First-principles data

* acac ligand detachment from Rh(acac)3* to give Rh(acac)2* + acac* on Rh(111) with H preadsorbed at 5.1 × 10¹⁴ atoms/cm², 1.57 nm² cell, acac: acetylacetonate: optB88-vdW//rev-vdW-DF2 (remark: the same calculation in rev-vdW-DF2 missed its lab check on clean surfaces' barriers; DFT didn't follow the whole path; the clean surface's value is doubtful) energy of the transition state less that on the clean surface, both relative to the gas 0.27 eV
* the reaction Ru(C2H5)Cp(CO)2* + O* → Ru(C2H4)Cp(CO)2* + OH* on Ru(10-15) precovered with 5.9 O per nm², 1.69 nm² cell: r2SCAN+rVV10//rev-vdW-DF2 (remark: the same calculation in rev-vdW-DF2 missed its lab check on clean surfaces' barriers; the layer rearranges into a higher form than its reference, and a lower one may exist; the search may have missed a lower arrangement of the layer; the clean surface was searched harder than the layer; the clean surface's cell may differ in width; it binds differently on the clean surface) energy of the transition state less that on the clean surface, both relative to the gas 1.84 eV